First-principles data

* Sc₄AuZn₃ (space group No. 123): PET-MAD-S 1.6 (machine-learned potential) (remark: without LO-TO splitting) highest zone-center phonon 233 cm⁻¹
* AuAlS2 (space group I-42d): DD-PBE0 calculated smallest direct gap 1.856 eV
* fcc Ir, [111] axis strained uniaxially by -2.25%: PBEsol resistivity from phonons at 300 K (in the basal plane) 4.123 μΩ cm, resistivity from phonons at 300 K (along c) 4.221 μΩ cm, electron-phonon coupling constant λ 0.392, electrons' mean free path at 300 K 9.442 nm; vs observed: unstrained Ir (Fm-3m): resistivity 5.3 μΩ cm (293 K), electron–phonon coupling constant 0.34 (by McMillan's formula); unstrained Ir (fcc, Fm-3m): resistivity 4.7 μΩ cm
* perovskite Ti₃AlC, +2.4% biaxial (001) strain at constant perpendicular cell length: TPSS calculated band gap 0.00 eV
* Pt3Pd5 (space group R-3m), on the lattice of Pt3Ag5: HISS calculated band gap 0.00 eV
* davemaoite (CaSiO₃) (space group No. 221), +4.5% biaxial (110) strain at constant perpendicular cell length: B1WC (remark: without LO-TO splitting) highest zone-center phonon 673 cm⁻¹
* Ca₂SnO₄ (space group No. 55): LDA calculated smallest direct gap 2.807 eV; vs observed: band gap 5.05 eV
* TiTa3 (space group C2/m): r²SCAN density of states within about 0.4 eV of the Fermi level 1.465 states/eV per atom, highest zone-centre vibration of the computed cell 225.7 cm⁻¹
* YNi₃Zn₂ (space group No. 191): HSE06 lowest optical phonon at the zone centre (negative if imaginary) -59.81 cm⁻¹
* 1T-SnSe₂, +2.25% shear, axes [112̄0] and [0001]: LDA energy relative to the unstrained cell 0.423 meV/atom, shear stress 0.230 GPa
* Li₂SnO₃ (space group No. 36): rigid-ion Morse (force field) lowest optical phonon at the zone centre (negative if imaginary) 46.49 cm⁻¹
* Mo₂N (space group No. 141): r²SCAN lowest optical phonon at the zone centre (negative if imaginary) 64.32 cm⁻¹
* YGa₃O₆ (space group No. 146): BLYP (remark: doubtful: it includes the strain energy of another functional's geometry) formation energy -2.16 eV per atom
* AuMg₄ (space group No. 139): MACE-MPA-0 (machine-learned potential) formation energy -0.24 eV per atom
* LiTiNO (space group Pmmn): PBEsol (remark: doubtful) electron effective mass 0.82 electron masses
* MoB₃ (space group No. 166), (0001) in-plane biaxial strain of +2.4%: PBEsol lowest optical phonon at the zone centre (negative if imaginary) 241.2 cm⁻¹
* Zr₂SSe₂Te (space group No. 156): r2SCAN+D3(BJ) formation energy -1.51 eV per atom
* CuAg (space group No. 227): PBEsol+SOC (remark: doubtful) density of states within about 0.2 eV of the Fermi level 0.317 states/eV per atom
* VRuGa (space group No. 107): LDA (remark: doubtful: it includes the strain energy of another functional's geometry) formation energy -0.35 eV per atom
* In₄NSb₃ (space group No. 160): LDA formation energy 0.13 eV per atom
* Hg₄SiGe₃ (space group No. 160): LDA density of states within about 0.2 eV of the Fermi level 0.413 states/eV per atom
* Cd4Zn2SeS3Te2 (space group C2): r2SCAN+D4 volume 26.6 Å³ per atom
* Fe₃Co₄Ge (space group No. 123), under 8 GPa: HSE06 (remark: without LO-TO splitting) highest zone-center phonon 320 cm⁻¹
* Be2CdZnTe4 (space group P3m1): HISS+SOC elastic constant C13 28.05 GPa, elastic constant C33 122.9 GPa, elastic constant C44 22.53 GPa, Poisson's ratio (Hill average) 0.277, longitudinal speed of sound in a polycrystal 4.030 km/s, transverse speed of sound in a polycrystal 2.240 km/s
* Ti₂PtLiIn₂ (space group No. 187): HSE06 calculated band gap 0.00 eV
* Pb₃Zn₂Te₅ (space group No. 119), cell parameters taken from Hg₃Zn₂Te₅: r²SCAN mean distance to the nearest neighbour 2.698 Å, mean distance from the Pb site to its 4 nearest neighbours 2.940 Å
* KAgHfF₆ (space group No. 149): LDA lowest optical phonon at the zone centre (negative if imaginary) -26.64 cm⁻¹
* CsCl-type CoSi, [001] axis strained uniaxially by +1%: HSE06 volume 10.6 Å³ per atom
* ZnHgS₂ (space group No. 31): HSE06 formation energy -0.55 eV per atom
* Sc₂In₃N₅ (space group No. 44): PBEsol (remark: without LO-TO splitting) highest zone-center phonon 618 cm⁻¹
* Pb₃SSeTe (space group No. 156): PBEsol formation energy -0.48 eV per atom
* Sn₃Si₄ (space group No. 166): r²SCAN volume 26.2 Å³ per atom